Task: estimate the r²SCAN+rVV10 result for Cs2MgCd2Se4 (C2/m).
Answer: average atomic basin volume of cesium from Bader analysis 36.9 Å3, average atomic basin volume of magnesium from Bader analysis 7.2 Å3, average atomic basin volume of cadmium from Bader analysis 20.2 Å3 and average atomic basin volume of selenium from Bader analysis 37.5 Å3

Q: What does DFT (r2SCAN) give for SrCaAgIn (F$\bar{4}$3m)?
A: The average atomic basin volume of strontium from Bader analysis is 20.6 Å3, the average atomic basin volume of calcium from Bader analysis is 16.3 Å3, the average atomic basin volume of silver from Bader analysis is 36.6 Å3 and the average atomic basin volume of indium from Bader analysis is 43.6 Å3.

Task: estimate the DFT (r2SCAN) result for Y4In2O (P21/m).
Answer: average atomic basin volume of yttrium from Bader analysis 19.5 Å3, average atomic basin volume of indium from Bader analysis 46.5 Å3 and average atomic basin volume of oxygen from Bader analysis 14.0 Å3

Q: What does DFT (r2SCAN) give for RbLaSi(CN$_{2}$)$_{4}$ (I$\bar{4}$)?
A: The average atomic basin volume of rubidium from Bader analysis is 29.5 Å3, the average atomic basin volume of lanthanum from Bader analysis is 18.6 Å3, the average atomic basin volume of silicon from Bader analysis is 3.2 Å3, the average atomic basin volume of carbon from Bader analysis is 7.2 Å3 and the average atomic basin volume of nitrogen from Bader analysis is 19.5 Å3.

Q: What does r²SCAN+U give for YAg2CuF8 (P-1)?
A: The average atomic basin volume of silver from Bader analysis is 16.8 Å3, the average atomic basin volume of yttrium from Bader analysis is 11.9 Å3, the average atomic basin volume of copper from Bader analysis is 11.0 Å3 and the average atomic basin volume of fluorine from Bader analysis is 13.2 Å3.

Q: What does DFT (r2SCAN) give for Ca$_{5}$Al$_{2}$Sn$_{5}$ (C2/m)?
A: The average atomic basin volume of calcium from Bader analysis is 15.5 Å3, the average atomic basin volume of aluminum from Bader analysis is 18.4 Å3 and the average atomic basin volume of tin from Bader analysis is 42.7 Å3.

Task: estimate the DFT (r2SCAN) result for Sc$_{3}$ZrP$_{4}$ (Cmmm).
Answer: average atomic basin volume of scandium from Bader analysis 10.5 Å3, average atomic basin volume of zirconium from Bader analysis 13.4 Å3 and average atomic basin volume of phosphorus from Bader analysis 26.1 Å3

Task: estimate the r²SCAN+rVV10 result for Fr$_{2}$RbInI$_{6}$ (Fm$\bar{3}$m).
Answer: average atomic basin volume of francium from Bader analysis 52.3 Å3, average atomic basin volume of rubidium from Bader analysis 26.3 Å3, average atomic basin volume of indium from Bader analysis 17.0 Å3 and average atomic basin volume of iodine from Bader analysis 56.4 Å3

Task: estimate the r²SCAN+U result for Ba$_{3}$Mn$_{2}$O$_{8}$ (barium manganate(V)) (R$\bar{3}$m).
Answer: average atomic basin volume of barium from Bader analysis 22.8 Å3, average atomic basin volume of manganese from Bader analysis 7.6 Å3 and average atomic basin volume of oxygen from Bader analysis 14.8 Å3

Q: What does DFT (r2SCAN) give for NiCu$_{3}$Al$_{2}$ (Cmmm)?
A: The average atomic basin volume of nickel from Bader analysis is 14.8 Å3, the average atomic basin volume of copper from Bader analysis is 14.4 Å3 and the average atomic basin volume of aluminum from Bader analysis is 7.3 Å3.

Task: estimate the DFT (r2SCAN) result for Sr2Pd6ZnB (R-3m).
Answer: average atomic basin volume of strontium from Bader analysis 18.3 Å3, average atomic basin volume of palladium from Bader analysis 21.1 Å3, average atomic basin volume of zinc from Bader analysis 15.4 Å3 and average atomic basin volume of boron from Bader analysis 6.3 Å3

Task: estimate the DFT (r2SCAN) result for Pd$_{15}$Sn$_{4}$Bi (P4/mmm).
Answer: average atomic basin volume of palladium from Bader analysis 16.3 Å3, average atomic basin volume of tin from Bader analysis 15.6 Å3 and average atomic basin volume of bismuth from Bader analysis 18.5 Å3

Task: estimate the DFT (r2SCAN) result for Sc$_{2}$FeZn$_{6}$ (C2/m).
Answer: average atomic basin volume of scandium from Bader analysis 12.0 Å3, average atomic basin volume of iron from Bader analysis 16.2 Å3 and average atomic basin volume of zinc from Bader analysis 17.1 Å3

Q: What does DFT (r2SCAN) give for ZrMoFe4 (F-43m)?
A: The average atomic basin volume of zirconium from Bader analysis is 13.2 Å3, the average atomic basin volume of molybdenum from Bader analysis is 18.0 Å3 and the average atomic basin volume of iron from Bader analysis is 13.2 Å3.

Q: What does r²SCAN+rVV10 give for Ba2GeTe4 (Ama2)?
A: The average atomic basin volume of barium from Bader analysis is 29.6 Å3, the average atomic basin volume of germanium from Bader analysis is 19.8 Å3 and the average atomic basin volume of tellurium from Bader analysis is 47.7 Å3.

Q: What does DFT (r2SCAN) give for PbCuPuS3 (P21/m)?
A: The average atomic basin volume of lead from Bader analysis is 24.8 Å3, the average atomic basin volume of copper from Bader analysis is 13.0 Å3, the average atomic basin volume of plutonium from Bader analysis is 19.9 Å3 and the average atomic basin volume of sulfur from Bader analysis is 26.3 Å3.

Q: What does r²SCAN+rVV10 give for ordered K$_{0.5}$Li$_{0.5}$InBr$_{4}$ (I$\bar{4}$m2)?
A: The average atomic basin volume of potassium from Bader analysis is 20.5 Å3, the average atomic basin volume of lithium from Bader analysis is 5.2 Å3, the average atomic basin volume of indium from Bader analysis is 19.3 Å3 and the average atomic basin volume of bromine from Bader analysis is 43.5 Å3.

Task: estimate the DFT (r2SCAN) result for Pd$_{2}$Au$_{5}$In$_{4}$ (P2/m).
Answer: average atomic basin volume of palladium from Bader analysis 17.4 Å3, average atomic basin volume of gold from Bader analysis 21.4 Å3 and average atomic basin volume of indium from Bader analysis 16.1 Å3

Q: What does DFT (r2SCAN) give for Y$_{4}$O$_{4}$Se$_{3}$ (Amm2)?
A: The average atomic basin volume of yttrium from Bader analysis is 13.5 Å3, the average atomic basin volume of oxygen from Bader analysis is 14.0 Å3 and the average atomic basin volume of selenium from Bader analysis is 29.4 Å3.

Task: estimate the DFT (r2SCAN) result for Ba$_{4}$In$_{2}$O (P2$_{1}$/m).
Answer: average atomic basin volume of barium from Bader analysis 36.3 Å3, average atomic basin volume of indium from Bader analysis 61.5 Å3 and average atomic basin volume of oxygen from Bader analysis 18.7 Å3

Task: estimate the DFT (r2SCAN) result for Ti$_{3}$Pd$_{2}$Al$_{3}$ (Pmmm).
Answer: average atomic basin volume of titanium from Bader analysis 11.6 Å3, average atomic basin volume of palladium from Bader analysis 24.2 Å3 and average atomic basin volume of aluminum from Bader analysis 13.4 Å3

Q: What does DFT (r2SCAN) give for Er$_{2}$O$_{2}$(CN$_{2}$) (P$\bar{3}$m1)?
A: The average atomic basin volume of erbium from Bader analysis is 13.0 Å3, the average atomic basin volume of carbon from Bader analysis is 7.3 Å3, the average atomic basin volume of oxygen from Bader analysis is 13.0 Å3 and the average atomic basin volume of nitrogen from Bader analysis is 17.3 Å3.

Q: What does DFT (r2SCAN) give for Rb$_{2}$KCmF$_{6}$ (P2$_{1}$/c)?
A: The average atomic basin volume of rubidium from Bader analysis is 27.3 Å3, the average atomic basin volume of potassium from Bader analysis is 19.5 Å3, the ⟨V$_{Bader}$⟩(Cm) is 17.9 Å3 and the average atomic basin volume of fluorine from Bader analysis is 18.9 Å3.

Task: estimate the DFT (r2SCAN) result for Mg14SnSb (P-6m2).
Answer: average atomic basin volume of magnesium from Bader analysis 12.8 Å3, average atomic basin volume of tin from Bader analysis 55.1 Å3 and average atomic basin volume of antimony from Bader analysis 51.4 Å3

Q: What does r²SCAN+U give for W2NbMnLi4O12 (P1)?
A: The average atomic basin volume of lithium from Bader analysis is 3.0 Å3, the average atomic basin volume of manganese from Bader analysis is 8.0 Å3, the average atomic basin volume of niobium from Bader analysis is 9.1 Å3, the average atomic basin volume of tungsten from Bader analysis is 8.7 Å3 and the average atomic basin volume of oxygen from Bader analysis is 13.1 Å3.

Task: estimate the DFT (r2SCAN) result for TaFe (Pm$\bar{3}$m).
Answer: average atomic basin volume of tantalum from Bader analysis 14.7 Å3 and average atomic basin volume of iron from Bader analysis 14.1 Å3

Task: estimate the DFT (r2SCAN) result for Nb6Al7 (R-3m).
Answer: average atomic basin volume of niobium from Bader analysis 17.9 Å3 and average atomic basin volume of aluminum from Bader analysis 14.9 Å3

Task: estimate the DFT (r2SCAN) result for MgAgZnAl$_{2}$ (I4mm).
Answer: average atomic basin volume of magnesium from Bader analysis 7.5 Å3, average atomic basin volume of silver from Bader analysis 30.2 Å3, average atomic basin volume of zinc from Bader analysis 25.0 Å3 and average atomic basin volume of aluminum from Bader analysis 14.0 Å3

Task: estimate the DFT (r2SCAN) result for LaHfTaO$_{6}$ (P$\bar{3}$1c).
Answer: average atomic basin volume of lanthanum from Bader analysis 19.4 Å3, average atomic basin volume of hafnium from Bader analysis 9.9 Å3, average atomic basin volume of tantalum from Bader analysis 9.0 Å3 and average atomic basin volume of oxygen from Bader analysis 15.1 Å3

Task: estimate the DFT (r2SCAN) result for Ti$_{3}$Ni$_{4}$Si$_{4}$ (Immm).
Answer: average atomic basin volume of titanium from Bader analysis 10.0 Å3, average atomic basin volume of nickel from Bader analysis 12.9 Å3 and average atomic basin volume of silicon from Bader analysis 14.8 Å3

Q: What does r²SCAN+rVV10 give for RbY$_{2}$AgS$_{4}$ (Cmcm)?
A: The average atomic basin volume of rubidium from Bader analysis is 25.1 Å3, the average atomic basin volume of silver from Bader analysis is 19.1 Å3, the average atomic basin volume of yttrium from Bader analysis is 14.8 Å3 and the average atomic basin volume of sulfur from Bader analysis is 30.1 Å3.

Task: estimate the DFT (r2SCAN) result for Rb$_{2}$Zn(H$_{2}$P$_{2}$O$_{7}$)$_{2}$·2H$_{2}$O (P$\bar{1}$).
Answer: average atomic basin volume of rubidium from Bader analysis 27.0 Å3, average atomic basin volume of zinc from Bader analysis 8.7 Å3, average atomic basin volume of hydrogen from Bader analysis 1.5 Å3, average atomic basin volume of phosphorus from Bader analysis 2.9 Å3 and average atomic basin volume of oxygen from Bader analysis 17.2 Å3